Computed values

According to PET-MAD-S 1.6 (machine-learned potential), Cd3SnS3Se (P4/mmm) has a formation energy of -0.63 eV per atom.
According to r²SCAN+rVV10, HfZrCu2Ga2 (P-6m2) (P-6m2 order with 25% unlike pairs) has a formation energy of -0.48 eV per atom.
At the vdW-DF-C09 level, HfIr5In4 (P4/mmm) (remark: doubtful: it includes the strain energy of another functional's geometry) shows a formation energy of -0.25 eV per atom.
At the MACE-MPA-0 (machine-learned potential) level, LuHfNi2Ga4 (Amm2) shows a formation energy of -0.60 eV per atom.
At the PET-MAD-S 1.6 (machine-learned potential) level, Ba3CaTe2Se2 (Imm2) shows a formation energy of -2.20 eV per atom.
According to r²SCAN, Ti2TaMoC3 (P-1) (P-1 order with 60% unlike pairs) has a formation energy of -0.75 eV per atom.
At the PET-OMat-S (machine-learned potential) level, Pt6InSb (P4/mmm) shows a formation energy of -0.29 eV per atom.
According to r²SCAN, CdSrSc4O8 (P-31m) has a formation energy of -2.97 eV per atom.
At the vdW-DF-C09 level, Y4AuZn (P4/mmm) shows a formation energy of -0.38 eV per atom.
At the HSE level, AlB5N4P2 (P-6m2) (remark: doubtful: it includes the strain energy of another functional's geometry) shows a formation energy of -0.07 eV per atom.
According to r²SCAN, Ge9Si2C (P3m1) has a formation energy of 0.25 eV per atom.
At the SevenNet-l3i5 (machine-learned potential) level, TaPd (P4/mmm) shows a formation energy of -0.26 eV per atom.
According to AM05, HfPtIn (P-62m) (remark: doubtful: it includes the strain energy of another functional's geometry) has a formation energy of -0.73 eV per atom.
According to HSE, Y2Pt3PdAl2 (P3m1) (remark: doubtful: it includes the strain energy of another functional's geometry) has a formation energy of -1.30 eV per atom.
At the PET-OMat-S (machine-learned potential) level, AuGaSe2 (P42/m) shows a formation energy of -0.41 eV per atom.
At the HSE level, Rb3RhH6 (Fm-3m) shows a formation energy of -0.38 eV per atom.
At the HSE level, CsKZn2Bi2 (P-3m1) shows a formation energy of -0.35 eV per atom.
According to HSE, BaNiBi2 (Cmcm) (remark: doubtful: it includes the strain energy of another functional's geometry) has a formation energy of -0.57 eV per atom.
According to RPA@PBEsol, Ni2AlB2 (Cmmm) (remark: doubtful: it includes the strain energy of another functional's geometry) has a formation energy of -0.16 eV per atom.
According to HSE, YScIn2N4 (I-4m2) has a formation energy of -0.85 eV per atom.
At the r²SCAN level, Ba2LaAcO4I2 (Amm2) shows a formation energy of -3.14 eV per atom.
At the GGA-PBEsol level, Sc6Zn6SnGe2 (C2/m) shows a formation energy of -0.49 eV per atom.
According to rev-vdW-DF2, WMo3S4Se2Te2 (P3m1) (P3m1 order with 8% unlike pairs) has a formation energy of -0.69 eV per atom.
At the rev-vdW-DF2 level, VPt2S2Se4 (P-3m1) (spins ferromagnetic) shows a formation energy of -0.52 eV per atom.